First-principles data

compound	theory	remark	result
Cl on O's site in amorphous In-Ga-Zn oxide (In:Ga:Zn = 2:3:1)	DFT-r2SCAN	a learned potential made the glass; not checked against measurements; the sites that gave a value needn't be typical	standard deviation over sites of the reaction energy for filling the O vacancy from ½Cl2 (charge +2 when empty, +1 when filled, Fermi level at the CBM) 0.47 eV
nitrogen incorporated in place of oxygen in an amorphous In-Ga-O network (In-to-Ga ratio of 1 to 5)	DFT-r2SCAN	a learned potential made the glass; not checked against measurements, and a related check on crystals missed	standard deviation over sites of the reaction energy for filling the O vacancy from ½N2 (charge 0 when empty, -1 when filled, Fermi level at the CBM) 0.56 eV